Computed values

When an ordered monolayer of the phosphonic acid C8H19O3P (R-PO(OH)2 → RPO3H* + H*, R = octyl, H* on a surface anion) on bare β-Ga<sub>2</sub>O<sub>3</sub>(010) is calculated with optB88-vdW on rev-vdW-DF2 geometries (remark: not checked against measurements; the uncoated surface has a lower, rebuilt form; a small difference, which magnifies errors; at one density or more, protons moved, so the layer isn't quite the equation's product; at one density or more, includes a rearrangement of the surface), the reaction energy per added molecule (on going from 1.46 to 2.91 per nm², negative if favourable) is -4.0 eV and the reaction energy per added molecule (on going from 2.91 to 4.37 per nm², negative if favourable) is -3.2 eV.